DFT-r2SCAN run on cubic Ti3NbC4 (space group Pm-3m) (remark: doubtful) finished: energy of mixing ΔE_mix (reference states: TiC and NbC, both in space group Fm-3m) = -33.49 meV per atom